First-principles data

formula & space group & case & functional & remark & result \\
\hline
Pt$_{7}$Cu$_{2}$ & P-31m, No. 162 & neutral boron interstitial (B$_\text{i}$), supercell size: 27 atoms & r2SCAN+SOC & - & near-Fermi-level density of states (DOS, window half-width ≈ 0.4 eV) 0.832 states/eV per atom \\
Zr3Ir2NiZnAl2 & Amm2 & (010) surface, 6.1 Å film & DFT-r2SCAN & - & E$_{surf}$ 2.27 J m-2 \\
Ba$_{3}$Pd$_{2}$Ge$_{4}$(110) & C2/m, No. 12 & film thickness 4.0 Å & DFT-r2SCAN & - & electron affinity 2.56 eV \\
Ag$_{6}$Al(001) & C2/m, No. 12 & film thickness 12.6 Å & mBEEF & - & near-Fermi-level density of states (DOS, window half-width ≈ 0.2 eV) 0.268 states/eV per atom \\
SnTaNbO$_{6}$(010) & Cm, No. 8 & film thickness 3.8 Å & mBEEF & doubtful: it includes the strain energy of another functional's geometry & E$_{surf}$ 0.35 J m-2 \\
PbSnSSe & Cm, No. 8 & neutral sulfur-on-lead antisite defect (S$_\text{Pb}$) (site 1 of 2), 36-atom cell, chemical potentials of the pure elements & SOGGA11 & doubtful: it includes the strain energy of another functional's geometry & defect formation energy 3.01 eV \\
Sr$_{2}$TeSeV$_{4}$O$_{16}$ & C2/m, No. 12 & - & SCAN+rVV10 & doubtful: the cell and its end members may not have kept one structure & energy of mixing ΔE$_{mix}$ (reference states: SrTeV$_{2}$O$_{8}$ and SrSeV$_{2}$O$_{8}$, both in space group C2/m) 2.886 meV/atom \\
Fe$_{5}$Ni$_{6}$Ge(001) & Immm, No. 71 & film thickness 5.2 Å & DFT-HSE06 & doubtful & spin polarisation in the vicinity of the Fermi level 20.52 % \\